Simulation summary

palladium selenide Pd$_3$Se$_2$ (space group No. 155) / r²SCAN+rVV10 / elongation of the equilibrium shape 1 / flatness of the equilibrium shape 1.13 / share of the equilibrium shape on its main form of face 33 % / mean surface energy of the equilibrium shape 0.87 J/m² / formation energy of a 5 nm particle -0.172 eV per atom / sphericity of the equilibrium shape 0.95
WMn$_4$Sn$_4$ intermetallic (space group No. 12) / r2SCAN / density 8.29 g/cm³ / energy above competing phases 159 meV/atom / cohesive energy 3.66 eV/atom / states at Fermi level 0.48 per eV per atom
vanadium oxide V$_8$O$_{15}$ (space group No. 2), neutral vacant oxygen site (Va$_{\mathrm{O}}$), O-rich / r2SCAN / formation energy 3.3 eV
thorium protactinium telluride ThPa$_2$Te$_9$ (space group No. 60) / optB86b-vdW / volume 34 Å³ per atom
CaMgAl intermetallic (space group No. 74) / r2SCAN / volume 24 Å³ per atom
Ta$_2$Te$_2$O$_{11}$ (space group No. 62) / r2SCAN / density 7.42 g/cm³ / energy above competing phases 8 meV/atom / cohesive energy 5.38 eV/atom
Ga$_{27}$AsN$_{26}$ (space group No. 119) / r2SCAN / net magnetic moment 0.0 μB per atom
niobium molybdenum oxide Nb$_2$Mo$_2$O$_{11}$ (space group No. 31), (010)-oriented surface / r2SCAN / ionization potential 8.2 eV
copper gold tantalum telluride CuAu$_2$TaTe$_4$ (space group No. 23), hydrogen interstitial (H$_{\mathrm{i}}$) / the study of a defect (r²SCAN+rVV10, against HSE06's band edges) / defect's formation energy in mid-gap, under the growth that favours it 1.41 eV
BaGeC (space group No. 63) / LDA / density 5.28 g/cm³ / energy above competing phases 8 meV/atom / states at Fermi level 0.28 per eV per atom
Ca$_2$SnON$_2$ (space group No. 164), (01-12)-oriented surface / r²SCAN+rVV10 / ionization potential 3.9 eV
Mg$_3$N$_6$Te$_2$ (space group No. 12) / r²SCAN+rVV10 / shear modulus 107 GPa / Young's modulus 256 GPa
copper sulfide Cu$_2$S (space group No. 182) / r2SCAN / net magnetic moment 0.0 μB per atom
hafnium ruthenium antimonide HfRuSb (space group No. 216) / r2SCAN / spin polarisation of the current, negative for the minority spin 0.00 % / lowest plasma frequency of any direction 4.18 eV / highest plasma frequency of any direction 4.18 eV / resistivity times mean free path 10.5 10⁻¹⁶ Ω m² / resistivity times mean free path, along the best axis 10.5 10⁻¹⁶ Ω m² / resistivity times mean free path, along the worst axis 10.5 10⁻¹⁶ Ω m²
lithium thallium indium fluoride LiTl$_2$In$_3$F$_{12}$ (space group No. 14), (011)-oriented surface / r²SCAN+rVV10 / surface energy 0.5 J/m²
ScHfOs$_2$ intermetallic (space group No. 225) / PBEsol / formation energy -0.5 eV per atom